First-principles data

Compound  Case  Theory  Remark  Segregation energy from its most stable site in bulk Ru (negative if bound) (most stable site) [eV]
Mo at the symmetric tilt GB in hcp Ru with boundary plane (11-21) and tilt axis [1-100]  1.19 solute atoms per nm²  RPBE  the same calculation in r2SCAN missed its lab check  -0.16